Computed values

Crystal, Symmetry, Functional, Cell volume per atom [A^3/atom]
MgS4V2, "Fd-3m, cubic", DFT (r2SCAN), 19.1
F4H2InK3, "C2/m, monoclinic", DFT (r2SCAN), 17.8
Al6ScY, "P4/mmm, tetragonal", N12, 18.3
Ag2Cs2Se4Zr, "C222, orthorhombic", DFT (LDA), 28.9